DFT results

When a Ge dangling bond back-bonded to three Ge atoms near the GeO2/Ge(001) interface (in the germanium, 1.5 Å away from interface 2) is calculated with r2SCAN meta-GGA (remark: one site in one model; shallow levels aren't counted), the stable charge across the gap of Ge is -1 e. We ran LAK + defect scattering theory on H_i in Ta (tantalum) in Im-3m, no. 229 and found that its residual resistivity in the dilute limit is 0.737 μΩ cm per at.%. When polar orthorhombic (Pca21) HfO2 with Mg on 3.12% of the cation sites and compensating vacancies on 1.56% of the O sites (ε_biax = +3%, (001) film, one Hf31MgO63 SQS, monodomain, axes: 1 long, 3 along P (P = 0 in fluorite)) is calculated with DFT (PBEsol) (remark: not checked against measurements), the elastic constant C11 is 149 GPa, the elastic constant C22 is 329 GPa, the elastic constant C33 is 327 GPa, the elastic constant C23 is 93 GPa, the elastic constant C13 is 40 GPa and the elastic constant C12 is 25 GPa. When an In atom (bonded to 5 O; 3.58 Å from the defect) at an O vacancy holding one H (charge -1; as H on metal; the missing O was bonded to 3 In; nearest metals In at 1.5 Å, In at 2.1 Å, In at 2.4 Å, Zn at 2.4 Å and In at 3.6 Å) in amorphous In-Zn mixed oxide with a molar In-to-Zn ratio of 2:1 is calculated with r2SCAN meta-GGA (remark: such values missed their lab check, which had only other elements; a learned potential made the glass; it may ionize in a larger cell; metals trap two of the electrons, and in HSE06 such forms are almost never as stable as charge +1; includes a lasting rearrangement of the glass), the quadrupole coupling C_Q of ¹¹⁵In is 318 MHz and the field-gradient asymmetry η is 0.77.